DFT results

N on O's site in amorphous InGaZnO4 (cooled at 3 K/ps), at an O site originally bonded to Ga at 1.84 Å, Ga at 1.86 Å, In at 2.20 Å | HSE06 (relaxed in HSE06) (remark: a learned potential made the glass; not checked against measurements, and a related check on crystals missed; one site in one model) | ΔE for filling V_O with ½N2 (q = 0 → -1, EF = E_CBM, negative if favorable): -0.84 eV | ΔE for filling V_O with ½N2 (q = +2 → -1, EF = E_CBM, negative if favorable): -2.73 eV